{"compound": "NiPt3Cu8", "space_group": "P-3m1", "method": "BEEF-vdW", "volume per atom [Å3/atom]": 13.3}
{"compound": "tetragonal Au4 Hf1 Mn1", "space_group": "No. 123", "system": "at p = 16 GPa", "method": "DFT-r2SCAN", "unit-cell edge length a [Å]": 3.377, "c [Å]": 8.534, "calculated density [g cm⁻³]": 17.42, "nearest-neighbor distance averaged over all atoms [Å]": 2.761, "shortest Hf–neighbor distance in the first coordination shell [Å]": 2.798, "longest Hf bond length in the first coordination shell [Å]": 2.909}
{"compound": "monoclinic Hg3 Mg1 S2 Te2", "space_group": "No. 6", "system": "+1.6% (001) biaxial strain", "method": "DFT-HSE06", "computed E_g^dir [eV]": 0.496}
{"compound": "tetragonal Ga1 In3 Li4", "space_group": "No. 123", "method": "HSE03", "computed energy gap [eV]": 0.00}
{"compound": "cubic O6 Ra2 Sb1 Y1", "space_group": "No. 225", "method": "DFT-PBEsol", "static ε_r": 20.7}
{"compound": "cubic C1 Mg1 Y3", "space_group": "No. 221", "method": "DFT-PBEsol", "lowest q = 0 optical phonon frequency ν_opt (minus sign if imaginary) [cm-1]": 103.8}
{"compound": "trigonal Au1 Ca1 Cu1 La1", "space_group": "No. 156", "system": "cell parameters taken from CaLaIrCu", "method": "r2SCAN+SOC", "computed energy gap [eV]": 0.00}
{"compound": "monoclinic Ge2 Hf1 O8 Sn1", "space_group": "No. 10", "method": "DFT-PBEsol", "static ε_r": 17.3}
{"compound": "monoclinic Br2 Cd3 Cl1 Sb1", "space_group": "No. 6", "method": "DFT-r2SCAN", "lowest q = 0 optical phonon frequency ν_opt (minus sign if imaginary) [cm-1]": 26.29}
{"compound": "orthorhombic C1 Li1 N1 O1", "space_group": "No. 63", "method": "r2SCAN+D3(BJ)", "calculated density [g cm⁻³]": 1.921, "nearest-neighbor distance averaged over all atoms [Å]": 1.456, "unit-cell edge length a [Å]": 3.126, "lattice constant b [Å]": 10.10, "c [Å]": 5.362}
{"compound": "cubic Hf1 O8 Pb6", "space_group": "No. 225", "method": "r2SCAN+rVV10", "volume per atom [Å3/atom]": 17.8}
{"compound": "trigonal Se3 Sn2 Te1", "space_group": "No. 156", "method": "HSE06+D3(BJ)", "remark": "without LO-TO splitting", "maximum zone-center phonon frequency (no LO-TO splitting) [cm-1]": 255}